DFT results

a learned potential, on a structure that the potential relaxed and DFT didn't gives Gd2ZnSiO2 (R3m, No. 160) a mean atomic volume of the structure optimised with a machine-learned potential and not with DFT of 17.07 Å³/atom, an E_f (MLIP energy and geometry, not DFT-relaxed) of -2.195 eV/atom and a ΔE_MLIP vs. competing phases (MLIP-relaxed, not DFT-relaxed) of 149 meV per atom.

r2SCANh predicts that BiInO3 (R3c, No. 161) has a calculated smallest direct gap of 4.47 eV, a calculated E_g^SOC of 3.87 eV, a ρ of 8.55 g/cc and a decomposition energy (negative if stable) of 36 meV per atom.

r2SCAN meta-GGA gives CsZnInTe3 (C2/c, No. 15) (temperature: 300) a κ_ph ∥ c (300 K, BTE, r2SCAN) of 0.20 W/mK.

r2SCAN meta-GGA gives V2ReMn (P4/mmm, No. 123) a V/N of 13.6 Å³/atom.

r2SCAN+U gives AlVO4 (P3121, No. 152) a ρ of 2.54 g/cc and a decomposition energy (negative if stable) of 32 meV per atom.

r2SCAN with the coupling to phonons predicts that Sc5Zr2TiN8 (I4/mmm, No. 139) (spin-orbit: if heavy) has a Sommerfeld constant from r2SCAN with any spin-orbit coupling correction included of 10.92 mJ/(mol K²).

r2SCAN meta-GGA predicts that Ga3AlN4 (Cm, No. 8) has a maximum electromechanical coupling coefficient k_t² of 2.1 %, a highest longitudinal piezoelectric charge constant of 2.9 pC/N, a maximum longitudinal piezoelectric stress coefficient of 0.88 C/m2, a largest thin-film transverse piezoelectric coefficient e31,f of 0.68 C/m2, a g_33,max of 31.0 mV m/N and a largest ratio of the squared effective piezoelectric coefficient e31,f to the absolute permittivity of 5.0 GPa.

Boltzmann equation in r2SCAN gives zinc-blende ZnSe (F-43m) (temperature: 300) an isotropic average of the lattice thermal conductivity at room temperature at the r2SCAN level of 19.7 W/mK, a worst-direction phonon thermal conductivity k_ph at room temperature (Boltzmann transport, r2SCAN) of 19.69 W/mK, a lattice thermal conductivity anisotropy ratio κ_max/κ_min at room temperature (BTE, r2SCAN) of 1.00, a mean fractional phonon linewidth at room temperature from r²SCAN Boltzmann transport calculations of 0.96 % and a coherence fraction κ_C/(κ_P + κ_C) at room temperature from r2SCAN BTE calculations of 0.89 %. Experimentally, it has a thermal conductivity of 18 W/(m K) (polycrystal, CVD).

HSE06 hybrid DFT predicts that Ag2CuSbS4 (I-42m, No. 121) (temperature: 300) has a κ_L along c at room temperature (HSE06, phonon BTE) of 0.96 W/mK.

r2SCAN meta-GGA predicts that RuIr2ZnGa2Ge2 (Pnn2, No. 34) has a V/N of 14.9 Å³/atom.

r2SCAN meta-GGA predicts that PbPoO3 (Cc) has a magnetic moment per atom of 0.00 μB/atom.

r2SCAN+rVV10 predicts that KLiMgSiS4 (100) (I-4, No. 82) has an ionisation energy of 6.38 eV.